Calculated properties

Rh2Mg, (10-10) film, about 13 Å thick, with In for the outermost Mg by DFT (PBEsol) -> work function 4.57 eV
Ti5Zr2HfN4 (Pmm2, No. 25) by DFT (r2SCAN) -> density of states within about 0.4 eV of the Fermi level 0.484 states/eV per atom
AlRh2Mg (Fm-3m, No. 225), neutral interstitial O, 32-atom cell, from the pure elements by hybrid DFT (HSE06) (remark: doubtful: it includes the strain energy of another functional's geometry) -> formation energy 0.29 eV
Al4CaSrO8 (Imm2, No. 44) by DFT (PBEsol) -> calculated widest gap near the Fermi level 4.239 eV, calculated gap between filled and empty levels 4.239 eV
BiCuAuIn(11-20) slab (P3m1, No. 156), 8.7 Å film by MS-PBEl (remark: doubtful: it includes the strain energy of another functional's geometry) -> surface energy 0.69 J/m2
MnCs2Se2 (Ibam, No. 72), P atom occupying a Se lattice site, 1 in 12 by r2SCAN50 (remark: not the ground state; doubtful) -> calculated widest gap near the Fermi level 3.740 eV
TaCs2SI5 (I4mm, No. 107), Br atom occupying a S lattice site, 1 in 4 by hybrid DFT (HSE06) (remark: doubtful) -> calculated widest gap near the Fermi level 1.013 eV
RaTe, (110) film, about 13 Å thick, with Sr for the outermost Ra by hybrid DFT (HSE06) -> calculated smallest direct gap 2.013 eV
FeNaS2O8 (C2/m, No. 12), Co atom occupying a Fe lattice site, 1 in 4 by hybrid DFT (HSE06) (remark: not the ground state) -> calculated widest gap near the Fermi level 2.307 eV, calculated gap between filled and empty levels 2.307 eV, net spin moment of the cell 19 μB, largest spin moment on one atom 4.218 μB
V2CaO5 (Pmmn, No. 59), W atom occupying a vanadium lattice site, 1 in 8 by SOGGA11 (remark: doubtful: the result may have an error that comes from the set-up or the analysis) -> calculated widest gap near the Fermi level 0.379 eV
orthorhombic SiAs2, sheet, 3 layers by r2SCAN+D3(BJ) -> cleavage energy 0.37 J/m2
FeIr2Ga4 (C2/m) by DFT (r2SCAN) -> density of states within about 0.4 eV of the Fermi level 0.361 states/eV per atom, spin polarisation near the Fermi level -36.34 %, largest spin moment on one atom 2.734 μB